DFT results

LiCa$_{2}$Mg$_{3}$Au$_{6}$ (Cmmm) | r2SCAN meta-GGA | mean density of states in a window of roughly ±0.4 eV centred on E$_{F}$ 0.327 states/eV per atom | highest zone-center phonon frequency of the computed cell 273.9 cm^-1
ordered Mg$_{0.25}$Hg$_{0.75}$S (I-42m) | PET-OMat-S+D3(BJ) (machine-learned potential) | shear modulus (VRH average) 17.27 GPa | E$_{VRH}$ 47.06 GPa | second-order elastic constant C$_{11}$ 69.65 GPa | second-order elastic constant C$_{12}$ 51.12 GPa | second-order elastic constant C$_{13}$ 50.49 GPa | second-order elastic constant C$_{33}$ 69.44 GPa
CsBaSbBr$_{6}$ (P312) | HSE06 hybrid DFT | calculated E$_{gap}$ 3.87 eV
NaRa$_{2}$O$_{6}$Br (Fm-3m) | r²SCAN+D3(BJ) | mean atomic volume 14.4 Å³/atom